Simulation summary

| Formula | Symmetry | Case | Functional | Result |
|---|---|---|---|---|
| Hg$_2$STe | P$\bar{4}$m2, no. 115 | (001) in-plane biaxial strain of +3% | DFT-LDA | volume 29 Å3/atom |
| ScIrCoGa | F$\bar{4}$3m, no. 216 | - | MACE-MPA-0 (machine-learned potential) | longitudinal sound velocity v$_l$ (polycrystalline) 5.130 km/s; transverse wave speed c$_T$ in a polycrystalline solid 2.690 km/s; Debye temperature Θ$_D$ from the average sound velocity 367.2 K |
| H$_2$HgNCl | Pmma, no. 51 | - | GW (G₀W₀@HSE06) | theoretical minimum direct band gap 5.257 eV |
| BaEuIr$_2$Ge$_6$ | Amm2, no. 38 | - | r2SCAN meta-GGA | longitudinal sound velocity v$_l$ (polycrystalline) 4.214 km/s; transverse wave speed c$_T$ in a polycrystalline solid 2.319 km/s; Debye temperature Θ$_D$ from the average sound velocity 281.2 K |